1. Zr2Ti3Si4 (P21/c), (11-3) surface: DFT-r2SCAN E$_{surf}$ 2.23 J/m^2
2. Na2Mn(SO4)2 (C2/c): r2SCAN+U shear modulus G 27 GPa, modulus of elasticity 68 GPa
3. Ni5Al6 (Immm): r2SCAN, from the Fermi surface direction-averaged plasma frequency 5.01 eV
4. Mo$_2$Ni$_3$Si Laves phase, (11$\bar{2}$0) facet: BEEF-vdW, on RPBE's structures OH adsorption energy (BEEF-vdW) -1.17 eV, Cl adsorption energy (BEEF-vdW) -2.00 eV, ΔE_Cl* − ΔE_OH* (BEEF-vdW) -0.83 eV